Calculations on a Zn atom (bonded to 4 O at 1.92 to 2.07 Å) in amorphous InGaZnO4 (cooled at 270 K/ps) (defect-free, quenched sample 8) with LAK on r2SCAN geometries (remark: such values missed their lab check; a learned potential made the glass; the sign means little, as η is near 1) yield a quadrupole coupling C_Q of ⁶⁷Zn of 20.8 MHz.